DFT results

Q: What does LAK on r²SCAN geometries give for an O atom (neighbours Zn at 1.83 Å (which has 3 O), Ga at 1.86 Å (4 O), Ga at 1.91 Å (4 O); 3.4 Å from the defect) at an O vacancy (charge +2; the missing O was bonded to 2 In and 2 Zn; nearest metals Zn at 1.8 Å, In at 2.3 Å, In at 2.3 Å, Zn at 2.8 Å and Ga at 3.3 Å) in amorphous multicomponent oxide with In, Ga and Zn cations in a mole ratio of 1:1:2 (remark: such values missed their lab check; a learned potential made the glass)?
A: The oxygen-17 quadrupolar coupling C_Q is 2.94 MHz and the asymmetry parameter η of the electric field gradient tensor is 0.43.

Task: estimate the RPBE on r²SCAN geometries result for Ag on C's site in ZrC in Fm-3m (remark: not checked against measurements).
Answer: defect formation energy of dissolved Ag, carbon chemical potential from diamond, Ag from its bulk 4.34 eV